DFT-PBEsol run on Ba7In3O2 [Cmmm] (remark: without LO-TO splitting) finished: highest zone-center phonon = 256 cm⁻¹
DFT (r2SCAN) run on ScVTa2O8 [P2] finished: lattice constant a = 4.724 Å, lattice constant b = 5.662 Å, lattice constant c = 5.093 Å, density = 7.141 g/cm³, mean distance to the nearest neighbour = 1.954 Å, β of the conventional cell = 90.03 °
hybrid DFT (HSE06) run on ordered CdS₀.₂₅Se₀.₅Te₀.₂₅ [R3m] finished: density of states within about 0.2 eV of the Fermi level = 0.102 states/eV per atom
DFT (r2SCAN) run on ilmenite-type ZnTiO₃, +1% uniaxial deformation along [0001] finished: hole mass (harmonic mean over directions) = 1.427 m_e, energy relative to the unstrained cell = 0.657 meV/atom, uniaxial stress, positive in tension = 2.158 GPa
PET-OMat-S (machine-learned potential) run on Mn₄Be₃S₆Se [R3m] finished: lowest optical phonon at the zone centre (negative if imaginary) = 30.62 cm⁻¹
DFT-PBEsol run on Cd₃SnSe₃Te [Amm2] finished: volume = 24.4 Å³ per atom
DFT (r2SCAN) run on WZn₇ [Fm-3m] finished: bulk modulus = 124 GPa
DFT-PBEsol run on ZrB₁₂ [Fm-3m] finished: lowest optical phonon at the zone centre (negative if imaginary) = 184.5 cm⁻¹
DFT (r2SCAN) run on LaY₂Sc₃O₉ [Cm] (remark: doubtful) finished: hole mass (harmonic mean over directions) = 5.448 m_e
hybrid DFT (HSE06) run on BaSi₇P₁₀ [P1], ε_biax = -0.8% in the (001) plane finished: longest distance from P to its first shell of neighbours = 2.297 Å, strain normal to the (001) plane = 0.390 %
MACE-MPA-0 (machine-learned potential) run on Ca2PbBiO6 [R3], -1.5% biaxial strain in the (10-10) plane finished: volume = 14.8 Å³ per atom
rSCAN run on GeP2 [Pa-3] finished: volume = 17.6 Å³ per atom